* non-crystalline In–Ga–Zn oxide with [In]:[Ga]:[Zn] = 1:1:2, Zn atom (neighbours O at 1.90, 1.92, 2.02 and 2.15 Å; nearest metal Zn at 2.92 Å; 2.46 Å from the defect) at interstitial H (charge +1; as a hydroxyl; nearest metals Zn at 2.3 Å, Zn at 2.5 Å, Ga at 2.5 Å, In at 2.9 Å and Ga at 3.0 Å): LAK on r²SCAN geometries (remark: such values missed their lab check; a learned potential made the glass) quadrupole coupling C_Q of ⁶⁷Zn -27.6 MHz, field-gradient asymmetry η 0.74
* amorphous InGaZnO4 with a low mass density of 4.75 g cm⁻³, Zn atom (bonded to 4 O; 3.70 Å from the defect) at an O vacancy (charge +2; the missing O was bonded to 1 In, 1 Ga and 1 Zn; nearest metals Ga at 2.1 Å, In at 2.5 Å, Zn at 2.5 Å, In at 3.3 Å and Ga at 3.4 Å): HSE06 on r²SCAN geometries (remark: such values missed their lab check; a learned potential made the glass) quadrupole coupling C_Q of ⁶⁷Zn -17.7 MHz
* non-crystalline In–Ga–Zn oxide with [In]:[Ga]:[Zn] = 5:1:3, Zn atom (bonded to 4 O; 3.39 Å from the defect) at interstitial H (charge -1; as a hydroxyl; nearest metals Zn at 2.4 Å, Zn at 2.4 Å, In at 2.7 Å, In at 2.7 Å and Ga at 2.7 Å): LAK on r²SCAN geometries (remark: such values missed their lab check; a learned potential made the glass; it may ionize in a larger cell; metals trap two of the electrons, and in HSE06 such forms are almost never as stable as charge +1) quadrupole coupling C_Q of ⁶⁷Zn -18.0 MHz
* amorphous In-Ga-Zn oxide (In:Ga:Zn = 1:1:4), Zn atom (bonded to 4 O; 3.95 Å from the defect) at an O vacancy holding one H (charge +1; as H on metal; the missing O was bonded to 1 In, 1 Ga and 1 Zn; nearest metals In at 1.8 Å, Zn at 2.5 Å, Ga at 2.6 Å, In at 3.2 Å and Zn at 3.4 Å): HSE06 on r²SCAN geometries (remark: such values missed their lab check; a learned potential made the glass) quadrupole coupling C_Q of ⁶⁷Zn 11.7 MHz
* non-crystalline In–Ga–Zn oxide with [In]:[Ga]:[Zn] = 1:3:6, Zn atom (bonded to 4 O at 1.88 to 2.12 Å), quenched, defect-free, sample ID 2: DFT-r2SCAN (remark: such values missed their lab check; a learned potential made the glass; the sign means little, as η is near 1) quadrupole coupling C_Q of ⁶⁷Zn -27.6 MHz, field-gradient asymmetry η 0.98
* amorphous In-Ga-Zn oxide (In:Ga:Zn = 5:1:6), Zn atom (bonded to 5 O; 3.95 Å from the defect) at an O vacancy holding one H (charge +1; as H on metal; the missing O was bonded to 2 In and 2 Zn; nearest metals Zn at 2.0 Å, In at 2.2 Å, Zn at 2.2 Å, In at 2.3 Å and Ga at 3.7 Å): HSE06 on r²SCAN geometries (remark: such values missed their lab check; a learned potential made the glass) quadrupole coupling C_Q of ⁶⁷Zn 22.3 MHz
* amorphous In-Zn oxide (In:Zn = 1:3), Zn atom (bonded to 4 O at 1.95 to 2.05 Å) (the lower in coupling of 2 such), defect-free, quenched sample 4: r²SCAN with semicore states (remark: such values missed their lab check; a learned potential made the glass) quadrupole coupling C_Q of ⁶⁷Zn 13.0 MHz
* amorphous oxide of In and Zn in the atomic ratio 1:5, Zn atom (with a share of the trapped electrons; neighbours O at 1.92 and 2.03 Å; H at 2.01 Å; nearest metal Zn at 2.44 Å; 2.01 Å from the defect) at an O vacancy holding one H (charge -1; as H on metal; the missing O was bonded to 4 Zn; nearest metals Zn at 1.8 Å, Zn at 1.9 Å, Zn at 2.1 Å, Zn at 2.7 Å and Zn at 3.1 Å): HSE06 on r²SCAN geometries (remark: such values missed their lab check; a learned potential made the glass; it may ionize in a larger cell; metals trap two of the electrons, and in HSE06 such forms are almost never as stable as charge +1) quadrupole coupling C_Q of ⁶⁷Zn 27.6 MHz, field-gradient asymmetry η 0.74
* amorphous oxide of Ga and Zn in the atomic ratio 1:2, Zn atom (bonded to 4 O; 3.44 Å from the defect) at interstitial H (charge +1; as a hydroxyl; nearest metals Zn at 2.5 Å, Zn at 2.7 Å, Zn at 2.8 Å, Ga at 2.8 Å and Ga at 3.1 Å): LAK on r²SCAN geometries (remark: such values missed their lab check; a learned potential made the glass; includes a lasting rearrangement of the glass) quadrupole coupling C_Q of ⁶⁷Zn 34.1 MHz
* amorphous In-Zn oxide (In:Zn = 1:1), Zn atom (bonded to 4 O; 3.31 Å from the defect) at an O vacancy (charge 0; the missing O was bonded to 1 In and 3 Zn; nearest metals In at 1.7 Å, Zn at 1.7 Å, Zn at 1.7 Å, Zn at 2.6 Å and Zn at 3.3 Å): DFT-r2SCAN (remark: such values missed their lab check; a learned potential made the glass) quadrupole coupling C_Q of ⁶⁷Zn 25.8 MHz, field-gradient asymmetry η 0.14
* amorphous In-Ga-Zn oxide (In:Ga:Zn = 2:1:1), Zn atom (neighbours O at 1.87, 1.93 and 1.96 Å; nearest metal Zn at 3.13 Å; 2.93 Å from the defect) at interstitial H (charge +1; as a hydroxyl; nearest metals Zn at 2.3 Å, Ga at 2.4 Å, Zn at 2.9 Å, Zn at 3.0 Å and In at 3.0 Å): HSE06 on r²SCAN geometries (remark: such values missed their lab check; a learned potential made the glass; the structure isn't a minimum in HSE06) quadrupole coupling C_Q of ⁶⁷Zn 50.9 MHz, field-gradient asymmetry η 0.28
* non-crystalline In–Ga–Zn oxide with [In]:[Ga]:[Zn] = 4:2:3, Zn atom (bonded to 4 O; 3.91 Å from the defect) at an O vacancy holding two H (charge +2; as one H on metal and a hydroxyl; the missing O was bonded to 2 In and 2 Ga; nearest metals Ga at 1.8 Å, Ga at 2.2 Å, In at 2.4 Å, In at 2.5 Å and Zn at 3.5 Å): LAK on r²SCAN geometries (remark: such values missed their lab check; a learned potential made the glass) quadrupole coupling C_Q of ⁶⁷Zn 6.2 MHz
* amorphous oxide of In and Zn in the atomic ratio 2:1, Zn atom (bonded to 3 O; to 4 O without the defect; 2.56 Å from the defect) at an O vacancy (charge 0; the missing O was bonded to 2 In and 2 Zn; nearest metals In at 1.7 Å, Zn at 2.2 Å, In at 2.4 Å, Zn at 2.6 Å and Zn at 3.3 Å): HSE06 on r²SCAN geometries (remark: such values missed their lab check; a learned potential made the glass) quadrupole coupling C_Q of ⁶⁷Zn 54.4 MHz
* amorphous oxide of Ga and Zn in the atomic ratio 1:1, Zn atom (bonded to 5 O; 3.44 Å from the defect) at interstitial H (charge -1; as H on metal; nearest metals Zn at 1.6 Å, Ga at 2.6 Å, Zn at 2.6 Å, Zn at 3.0 Å and Ga at 3.1 Å): HSE06 on r²SCAN geometries (remark: such values missed their lab check; a learned potential made the glass; usually not the lowest form at this charge) quadrupole coupling C_Q of ⁶⁷Zn 16.9 MHz
* non-crystalline In–Ga–Zn oxide with [In]:[Ga]:[Zn] = 2:2:1, Zn atom (bonded to 4 O; 3.08 Å from the defect) at interstitial H (charge +1; as a hydroxyl; nearest metals Zn at 2.3 Å, Zn at 2.5 Å, In at 2.7 Å, Ga at 2.9 Å and Ga at 3.0 Å): LAK on r²SCAN geometries (remark: such values missed their lab check; a learned potential made the glass; includes a lasting rearrangement of the glass) quadrupole coupling C_Q of ⁶⁷Zn -21.0 MHz
* non-crystalline In–Ga–Zn oxide with [In]:[Ga]:[Zn] = 1:4:1, Zn atom (bonded to 4 O; 3.99 Å from the defect) at interstitial H (charge +1; as a hydroxyl; nearest metals Ga at 2.5 Å, Zn at 2.5 Å, In at 3.0 Å, Ga at 3.4 Å and In at 3.4 Å): HSE06 on r²SCAN geometries (remark: such values missed their lab check; a learned potential made the glass; the sign means little, as η is near 1) quadrupole coupling C_Q of ⁶⁷Zn -33.9 MHz